Computed values

With MACE-MPA-0 (machine-learned potential), we obtain for Zn<sub>5</sub>CdSiO<sub>8</sub> (space group Immm, orthorhombic) a lowest optical phonon frequency at Γ (imaginary shown as negative) of 59.12 1/cm.
Calculations on Pb<sub>5</sub>Se<sub>5</sub>Te (space group C2/m, monoclinic) with MACE-MPA-0 (machine-learned potential) yield a lowest optical phonon frequency at Γ (imaginary shown as negative) of -27.37 1/cm.
Calculations on C<sub>5</sub>H<sub>8</sub>F<sub>4</sub>N<sub>2</sub>O (space group C2/c, monoclinic) with rVV10 yield a lowest optical phonon frequency at Γ (imaginary shown as negative) of 45.31 1/cm.
With SevenNet-0 (machine-learned potential), we obtain for RbCaCO<sub>3</sub>F (space group P-6m2, hexagonal) a lowest optical phonon frequency at Γ (imaginary shown as negative) of -71.30 1/cm.
With SevenNet-0+D3(BJ) (machine-learned potential), we obtain for NpF<sub>3</sub> (space group P6<sub>3</sub>/m, hexagonal) a lowest optical phonon frequency at Γ (imaginary shown as negative) of 61.16 1/cm.
With GGA-PBEsol, we obtain for CoIrNiAl (space group Pmmm, orthorhombic) a lowest optical phonon frequency at Γ (imaginary shown as negative) of 144.9 1/cm.
With GGA-PBEsol, we obtain for NaCa<sub>2</sub>BiO<sub>5</sub> (space group Immm, orthorhombic) a lowest optical phonon frequency at Γ (imaginary shown as negative) of -106.7 1/cm, an orientationally averaged electronic relative permittivity ε<sub>r</sub>,∞ of 3.990 and an orientationally averaged refractive index in the long-wavelength limit of 1.997.
Calculations on MgZrPdIn (space group F-43m) with GGA-PBEsol yield a lowest optical phonon frequency at Γ (imaginary shown as negative) of 76.37 1/cm.
With PET-OMat-S (machine-learned potential), we obtain for Cs<sub>2</sub>Cu<sub>2</sub>CrTe<sub>4</sub> (space group C2/m, monoclinic) a lowest optical phonon frequency at Γ (imaginary shown as negative) of 41.97 1/cm.
With GFN1-xTB (tight binding), we obtain for ordered Ge<sub>0.875</sub>Si<sub>0.125</sub> (space group P-4m2, tetragonal) (+2% uniaxial strain along [100], other dimensions held) a lowest optical phonon frequency at Γ (imaginary shown as negative) of 56.34 1/cm.
Calculations on Pd<sub>2</sub>Co<sub>8</sub>Ni (space group C2/m, monoclinic) with PET-OMat-S (machine-learned potential) yield a lowest optical phonon frequency at Γ (imaginary shown as negative) of 117.4 1/cm.
With SevenNet-l3i5 (machine-learned potential), we obtain for TiAu<sub>2</sub>Zn (space group P4/mmm, tetragonal) (on the lattice of TiAu2Al) (remark: doubtful: it relaxed to a cell whose proportions differ from the given one's by over 8%) a lowest optical phonon frequency at Γ (imaginary shown as negative) of 47.49 1/cm.
With GGA-PBEsol, we obtain for ScHfP (space group P4/nmm, tetragonal) a lowest optical phonon frequency at Γ (imaginary shown as negative) of 113.8 1/cm.
Calculations on Sc<sub>2</sub>GeO<sub>5</sub> (space group C2/c, monoclinic) (+1% uniaxial strain along [010]) with GGA-PBEsol yield a lowest optical phonon frequency at Γ (imaginary shown as negative) of 93.20 1/cm, an orientationally averaged electronic relative permittivity ε<sub>r</sub>,∞ of 3.992 and an orientationally averaged refractive index in the long-wavelength limit of 1.998.
With GGA-PBEsol, we obtain for NaUN<sub>4</sub> (space group R-3m, rhombohedral) a lowest optical phonon frequency at Γ (imaginary shown as negative) of 106.8 1/cm.
Calculations on Y<sub>3</sub>Ga<sub>3</sub>Zn<sub>2</sub>N<sub>2</sub> (space group R-3m, rhombohedral) with PET-OMat-S (machine-learned potential) yield a lowest optical phonon frequency at Γ (imaginary shown as negative) of -64.61 1/cm.
Calculations on MgAgGaTe<sub>3</sub> (space group Cm, monoclinic) with PET-MAD-S 1.6 (machine-learned potential) yield a lowest optical phonon frequency at Γ (imaginary shown as negative) of 36.99 1/cm.
With SevenNet-0 (machine-learned potential), we obtain for ZrFeRh<sub>4</sub> (space group F-43m, cubic) a lowest optical phonon frequency at Γ (imaginary shown as negative) of -71.73 1/cm.
With GGA-PBEsol, we obtain for NbNiMo4 (space group Cmmm) a lowest optical phonon frequency at Γ (imaginary shown as negative) of 114.8 1/cm.
With MACE-MPA-0 (machine-learned potential), we obtain for HfGe<sub>2</sub>Si<sub>3</sub>N<sub>8</sub> (space group Pm, monoclinic) a lowest optical phonon frequency at Γ (imaginary shown as negative) of 84.20 1/cm.
With PET-MAD-S 1.6 (machine-learned potential), we obtain for Zn<sub>3</sub>SnS<sub>4</sub> (space group Pm-3m, cubic) a lowest optical phonon frequency at Γ (imaginary shown as negative) of -55.58 1/cm.
With MACE-MPA-0 (machine-learned potential), we obtain for Ir<sub>7</sub>Al<sub>3</sub> (space group C2/m, monoclinic) a lowest optical phonon frequency at Γ (imaginary shown as negative) of 69.42 1/cm.
Calculations on ScAl<sub>3</sub>P<sub>4</sub>S<sub>12</sub>Se<sub>4</sub> (space group P1, triclinic) with SevenNet-0+D3(BJ) (machine-learned potential) yield a lowest optical phonon frequency at Γ (imaginary shown as negative) of 46.83 1/cm.
Calculations on Zr<sub>4</sub>MoC<sub>4</sub> (space group I4/m, tetragonal) with PET-OMat-S (machine-learned potential) yield a lowest optical phonon frequency at Γ (imaginary shown as negative) of 183.5 1/cm.
With PET-OMat-S+D3(BJ) (machine-learned potential), we obtain for C<sub>6</sub>H<sub>2</sub>F<sub>4</sub> (space group P2<sub>1</sub>/c, monoclinic) (at 2 GPa) a lowest optical phonon frequency at Γ (imaginary shown as negative) of 66.72 1/cm.
Calculations on Hf<sub>3</sub>Pt (space group Pm-3n, cubic) with GGA-PBEsol yield a lowest optical phonon frequency at Γ (imaginary shown as negative) of 74.18 1/cm.
With PET-OMat-S (machine-learned potential), we obtain for AgZn<sub>2</sub>ScSe<sub>4</sub> (space group Pm, monoclinic) a lowest optical phonon frequency at Γ (imaginary shown as negative) of 19.12 1/cm.
Calculations on BaAg<sub>2</sub>ZnSi (space group Imm2, orthorhombic) with GGA-PBEsol yield a lowest optical phonon frequency at Γ (imaginary shown as negative) of 33.54 1/cm.
With PET-OMat-S (machine-learned potential), we obtain for CsKCa<sub>2</sub>As<sub>2</sub> (space group P4mm, tetragonal) a lowest optical phonon frequency at Γ (imaginary shown as negative) of 43.60 1/cm.
With DFT-LDA, we obtain for LiTaRuSi (space group F-43m) a lowest optical phonon frequency at Γ (imaginary shown as negative) of 214.1 1/cm.
With PET-MAD-S 1.6+D3(BJ) (machine-learned potential), we obtain for Sc<sub>2</sub>H<sub>2</sub>IBr<sub>3</sub> (space group P3m1, trigonal) a lowest optical phonon frequency at Γ (imaginary shown as negative) of 21.90 1/cm.
Calculations on rock-salt TaC (space group Fm-3m) (+1.6% biaxial strain in the (001) plane, other dimensions held) with r2SCAN meta-GGA yield a lowest optical phonon frequency at Γ (imaginary shown as negative) of 481.4 1/cm.